Compound, Case, Method, Remark, Result
SiO2 on the (0001) and (000-1) surfaces of 4H-SiC, "interstitial C (charge +2; 1.9 Å into the amorphous SiO2 from the interface at the C face (000-1) of 4H-SiC; nearest its centre are C at 0.0 Å, O at 1.3 Å and O at 1.3 Å) in a stack", PBEsol on HSE06 geometries, atoms' shifts narrowly missed their lab check; one small model of the interface, "initial-state O 1s binding-energy shift caused by the defect (one atom 3.5 Å from the defect's centre, the higher in value of 2 sorts there) 1.37 eV; initial-state Si 2p binding-energy shift caused by the defect (one atom 3.7 Å from the defect's centre) 1.34 eV; initial-state Si 2p binding-energy shift caused by the defect (one atom 3.8 Å from the defect's centre) 0.83 eV"
SiO2 on (110)-oriented Si, "Si vacancy (charge +1; spin moment 1 μB; 1.0 Å into the Si from the interface; nearest its centre are O at 1.6 Å, O at 1.7 Å and Si at 1.8 Å) in a stack", PBEsol on HSE06 geometries, atoms' shifts narrowly missed their lab check; one small model of the interface; atoms move off their sites, initial-state O 1s binding-energy shift caused by the defect (one atom 1.6 Å from the defect's centre) 0.66 eV; initial-state O 1s binding-energy shift caused by the defect (one atom 1.7 Å from the defect's centre) 0.52 eV; initial-state Si 2p binding-energy shift caused by the defect (one atom 1.8 Å from the defect's centre) 1.57 eV; initial-state Si 2p binding-energy shift caused by the defect (one atom 2.5 Å from the defect's centre) 0.28 eV; initial-state Si 2p binding-energy shift caused by the defect (one atom 2.7 Å from the defect's centre) 0.47 eV; initial-state Si 2p binding-energy shift caused by the defect (one atom 3.0 Å from the defect's centre) 0.77 eV
non-crystalline Al2O3 layer over a non-crystalline InGaZnO4 underlayer, "O vacancy with added N (charge 0; spin moment 1 μB; 0.6 Å into the amorphous InGaZnO4 from the interface; nearest its centre are N at 0.0 Å, Al at 1.8 Å and Ga at 2.0 Å) in a stack", PBEsol on HSE06 geometries, atoms' shifts narrowly missed their lab check; one small model of the interface, "initial-state O 1s binding-energy shift caused by the defect (mean over 2 atoms 2.9 Å from the defect's centre, the lower in value of 2 sorts there) -0.12 eV; initial-state O 1s binding-energy shift caused by the defect (one atom 2.9 Å from the defect's centre, the higher in value of 2 sorts there) -0.06 eV; initial-state Al 2p binding-energy shift caused by the defect (one atom 3.0 Å from the defect's centre) 0.11 eV; initial-state O 1s binding-energy shift caused by the defect (one atom 3.0 Å from the defect's centre) -0.25 eV; initial-state Al 2p binding-energy shift caused by the defect (one atom 3.1 Å from the defect's centre) 0.08 eV; initial-state O 1s binding-energy shift caused by the defect (one atom 3.1 Å from the defect's centre) -0.01 eV"
HfO2 on Si(001) with an interfacial SiO2 layer, "Si dangling bond (backed by two Si and one O) with added Br (charge 0; 0.2 Å into the Si from the Si/SiO2 interface at the channel's upper face; nearest its centre are Br at 1.1 Å, Si at 1.1 Å and O at 2.4 Å) in a stack", PBEsol on HSE06 geometries, atoms' shifts narrowly missed their lab check; one small model of the interface, "initial-state O 1s binding-energy shift caused by the defect (one atom 3.4 Å from the defect's centre) -0.01 eV; initial-state Si 2p binding-energy shift caused by the defect (one atom 3.6 Å from the defect's centre) -0.02 eV; initial-state Si 2p binding-energy shift caused by the defect (mean over 2 atoms 3.8 Å from the defect's centre) 0.01 eV; initial-state O 1s binding-energy shift caused by the defect (one atom 3.8 Å from the defect's centre) -0.03 eV; initial-state O 1s binding-energy shift caused by the defect (one atom 3.9 Å from the defect's centre) -0.05 eV; initial-state Si 2p binding-energy shift caused by the defect (one atom 4.0 Å from the defect's centre, the lower in value of 2 sorts there) 0.04 eV"
TiN(001)/m-HfO2(010)/TiN(001) stack, "O vacancy (4.3 Å into the monoclinic HfO2(010) from the electrode's outer plane; nearest its centre are Hf at 2.1 Å, Hf at 2.1 Å and O at 2.4 Å) in a stack", PBEsol on r²SCAN geometries, "atoms' shifts narrowly missed their lab check; one small model of the interface; the stack has a lower, rebuilt form; includes a wider rearrangement of the stack", initial-state O 1s binding-energy shift caused by the defect (one atom 3.4 Å from the defect's centre) -0.05 eV; initial-state O 1s binding-energy shift caused by the defect (one atom 3.5 Å from the defect's centre) -1.04 eV; initial-state O 1s binding-energy shift caused by the defect (one atom 3.7 Å from the defect's centre) -0.17 eV; initial-state Hf 4f binding-energy shift caused by the defect (one atom 3.7 Å from the defect's centre) 0.15 eV
amorphous HfO2 on amorphous SiO2, "O vacancy (charge -1; spin moment 1 μB; 3.1 Å into the amorphous SiO2 from the interface; nearest its centre are Si at 1.5 Å, Si at 1.6 Å and O at 2.2 Å) in a stack", PBEsol on HSE06 geometries, atoms' shifts narrowly missed their lab check; one small model of the interface, "initial-state O 1s binding-energy shift caused by the defect (one atom 3.0 Å from the defect's centre, the 3rd highest in value of 3 sorts there) -1.08 eV; initial-state O 1s binding-energy shift caused by the defect (one atom 3.0 Å from the defect's centre, the 2nd highest in value of 3 sorts there) -1.01 eV; initial-state O 1s binding-energy shift caused by the defect (one atom 3.0 Å from the defect's centre, the highest in value of 3 sorts there) -0.38 eV; initial-state Si 2p binding-energy shift caused by the defect (one atom 3.0 Å from the defect's centre) -0.53 eV; initial-state Si 2p binding-energy shift caused by the defect (one atom 3.3 Å from the defect's centre) -0.44 eV; initial-state O 1s binding-energy shift caused by the defect (one atom 3.3 Å from the defect's centre) -0.39 eV"
non-crystalline Al2O3 layer over a non-crystalline InGaZn4O7 underlayer, "O vacancy with added 2 H (charge +2; 0.1 Å into the amorphous Al2O3 from the interface; nearest its centre are H at 0.9 Å, H at 1.3 Å and Zn at 2.0 Å) in a stack", PBEsol on HSE06 geometries, atoms' shifts narrowly missed their lab check; one small model of the interface; includes a wider rearrangement of the stack; atoms move off their sites, "initial-state O 1s binding-energy shift caused by the defect (mean over 2 atoms 3.2 Å from the defect's centre) 0.33 eV; initial-state O 1s binding-energy shift caused by the defect (mean over 2 atoms 3.4 Å from the defect's centre) 0.24 eV; initial-state Zn 2p binding-energy shift caused by the defect (one atom 3.5 Å from the defect's centre) 0.27 eV; initial-state Al 2p binding-energy shift caused by the defect (one atom 3.5 Å from the defect's centre) 0.41 eV; initial-state O 1s binding-energy shift caused by the defect (one atom 3.6 Å from the defect's centre, the lower in value of 2 sorts there) 0.18 eV; initial-state O 1s binding-energy shift caused by the defect (one atom 3.6 Å from the defect's centre, the higher in value of 2 sorts there) 0.60 eV"